First-principles data

ordered In0.5Ga0.5Se0.75Te0.25 (space group P3m1)
functional: rev-vdW-DF2
heat of formation: -0.43 eV/atom

Y2OSeTe (space group R3m)
functional: SevenNet-0 (machine-learned potential)
remark: doubtful: it includes the strain energy of another functional's geometry
heat of formation: -2.19 eV/atom

In1 Ru2 Ti1 (space group P4/mmm)
functional: GGA-PBE
remark: doubtful: it includes the strain energy of another functional's geometry
heat of formation: -0.33 eV/atom

ordered AlSe0.5S0.5 (space group Pmn21)
functional: DFT-LDA
remark: doubtful: it includes the strain energy of another functional's geometry
heat of formation: -0.75 eV/atom

Nb1 Se4 W1 (space group P-6m2)
functional: r²SCAN
remark: doubtful: it includes the strain energy of another functional's geometry
heat of formation: -0.76 eV/atom

ordered Cd0.2Zn0.8Se0.6Te0.4 (space group R3m)
functional: GGA-PBE
remark: doubtful: it includes the strain energy of another functional's geometry
heat of formation: -0.54 eV/atom

Al2 In1 N4 Y1 (space group Pmm2)
functional: PET-OMAD-S (machine-learned potential)
heat of formation: -0.98 eV/atom

Li6O2ClBr (space group P4/mmm)
functional: SevenNet-0 (machine-learned potential)
heat of formation: -1.78 eV/atom

B2 Cl8 Mg1 (space group P-3m1)
functional: PBEsol+D3
heat of formation: -1.22 eV/atom

C1 Mo1 N1 Ta1 (space group R3m)
functional: MACE-MPA-0 (machine-learned potential)
heat of formation: -0.52 eV/atom

Hg1 S4 Sn1 Zn1 (space group I-4)
functional: GGA-PBEsol
heat of formation: -0.42 eV/atom

As1 Cl6 Cu1 K2 (space group Fm-3m)
functional: SevenNet-l3i5 (machine-learned potential)
heat of formation: -1.17 eV/atom

tetragonal perovskite PbTiO3
functional: TPSS
remark: doubtful: it includes the strain energy of another functional's geometry
heat of formation: -2.36 eV/atom
experiment: formation enthalpy -1198.7 kJ/mol (macedonite, 298.15 K)

Ta2MoS8 (space group Cmmm)
functional: GGA-PBE
heat of formation: -0.42 eV/atom

ordered Mg0.5Hg0.5WO4 (space group P2)
functional: TPSS
remark: doubtful: it includes the strain energy of another functional's geometry
heat of formation: -1.92 eV/atom

La1 Na1 O6 Ti2 (space group P4/mmm)
functional: LAK
remark: doubtful: it includes the strain energy of another functional's geometry
heat of formation: -3.41 eV/atom